gas-phase dissociative electron attachment e⁻ + i-C3F7OCH3 → i-C3F7⁻ + OCH3, parent molecule: heptafluoroisopropyl methyl ether by B2GP-PLYP-D3(BJ)//ωB97X-D3(BJ) (remark: not checked against measurements) => thermochemical threshold energy at 0 K 1.35 eV
dissociative electron attachment to gas-phase HfO(OH) forming OH⁻ and HfO by PBE0-D3(BJ)//ωB97X-D3(BJ) (remark: not checked against measurements) => thermochemical threshold energy at 0 K 3.21 eV
dissociative electron attachment to gas-phase CaCl₂ yielding Cl⁻ and CaCl by PBE0-D3(BJ)//ωB97X-D3(BJ) (remark: not checked against measurements) => thermochemical threshold energy at 0 K 1.33 eV
F⁻ formation from gaseous BH₂F by electron-induced ion-pair dissociation, leaving BH₂⁺ by B2GP-PLYP-D3(BJ)//ωB97X-D3(BJ) (remark: not checked against measurements) => thermochemical threshold energy at 0 K 12.06 eV
neutral loss of SiH₃O on electron ionization of gaseous SiCl₂(OSiH₃) (products: SiCl₂⁺ + SiH₃O + 2 e⁻) by CCSD(T)//ωB97X-D3(BJ) (remark: not checked against measurements) => thermochemical threshold energy at 0 K 13.47 eV
gas-phase dissociative electron attachment e⁻ + Ga(MeCp)Me → GaMe + MeCp⁻ by B2GP-PLYP-D3(BJ)//ωB97X-D3(BJ) (remark: not checked against measurements) => thermochemical threshold energy at 0 K -0.38 eV
the gas-phase dissociative electron attachment e⁻ + IrFCl3 → IrCl3⁻ + F by B2GP-PLYP-D3(BJ)//ωB97X-D3(BJ) (remark: not checked against measurements; a ground state's spin is unsure) => thermochemical threshold energy at 0 K -0.25 eV
the gas-phase dissociative ionization e⁻ + WSF3 → WSF2 + F⁺ + 2 e⁻ by r2SCAN-D4//ωB97X-D3(BJ) (remark: not checked against measurements) => thermochemical threshold energy at 0 K 22.67 eV